First-principles data

An In atom (bonded to 5 O at 2.05 to 2.37 Å) in amorphous InGaZnO4 (defect-free, quenched sample 5) was studied in HSE06 on r2SCAN geometries (remark: such values missed their lab check, which had only other elements; a learned potential made the glass), where its ¹¹⁵In quadrupole coupling C_Q (eQV_zz/h) equals -268 MHz.